Computed values

formula	space group	case	functional	remark	result
orthorhombic K2TeI3Br	Fmm2	-	DD-r2SCANH	-	calculated E_gap 3.23 eV
Ba3Zn4Ge2	C2/m	-	DFT (r2SCAN)	-	cell parameter a 12.48 Å; cell length b 4.413 Å; length of lattice vector c 9.169 Å; calculated density 5.423 g/cm3; average nearest-neighbor distance 2.860 Å; interaxial angle β in the conventional cell 96.84 degrees
triclinic V4O9N	P1	close pair	rVV10	-	net magnetic moment of the simulation cell (spin only) 2 μB; largest local spin magnetic moment μ_spin 1.136 μB
MnFe3Co	Cmmm	(100) surface, 7.9 Å film	HISS	doubtful: it includes the strain energy of another functional's geometry	surface energy 1.79 J/m2
Cd2Zn4S3Se3	Pm	Hg substituting for Zn (site 1 of 4), 1 in 8	DFT (r2SCAN)	-	cell parameter a 7.053 Å; cell length b 4.015 Å; length of lattice vector c 9.954 Å; ⟨d_NN⟩ (dopant site, 4-fold coordination) 2.595 Å; ΔV/V (per-atom volumes) 2.318 %
tetragonal CuSc3Mg2	P4/mmm	-	DFT (PBEsol)	-	density of states within about 0.4 eV of the Fermi energy 1.037 states/eV per atom
monoclinic SnAuPd3	C2/c	-	MACE-MPA-0 (machine-learned potential)	-	minimum optical phonon frequency ω_min at the Γ point (imaginary modes negative) 34.99 cm-1
cubic CrSbSe(001) surface	P213	12.6 Å film	MGGAC	-	magnetic moment 1.00 Bohr magnetons per atom
hexagonal GaNaSi(11-20) surface	P63/mmc	8.2 Å film	hybrid DFT (HSE06)	doubtful: it includes the strain energy of another functional's geometry	surface energy 0.89 J/m2
NiAgAl2	P4/mmm	neutral Ni-on-Ag antisite, 32-atom cell	hybrid DFT (HSE06)	-	density of states within about 0.4 eV of the Fermi energy 0.226 states/eV per atom
GdYC4	Cmmm	-	MACE-MPA-0 (machine-learned potential)	-	ΔH_mix relative to YC2 (I4/mmm) and GdC2 (I4/mmm) 3.461 meV/atom
VTaC2	P3	-	rMS-RPBEl	-	density of states within about 0.4 eV of the Fermi energy 0.458 states/eV per atom
orthorhombic Pd2Ta	Immm	substitutional Hf on the Ta site, 1 in 9	hybrid DFT (HSE06)	-	density of states within about 0.4 eV of the Fermi energy 0.458 states/eV per atom
MnFe2B	I-4	(100) surface, 8.3 Å film	hybrid DFT (HSE06)	doubtful: it includes the strain energy of another functional's geometry	surface energy 2.03 J/m2
Sb6S4Te5	-	neutral antisite Te on the S sublattice (site 1 of 4) in a sheet, 30-atom cell, from the pure elements	hybrid DFT (HSE06)	doubtful: it includes the strain energy of another functional's geometry	formation energy E_f 0.06 eV
YSc5InN7	R3m	neutral Y-on-Sc antisite (site 2 of 5), 42-atom cell, from the pure elements	PET-OMat-S (machine-learned potential)	-	formation energy E_f 0.64 eV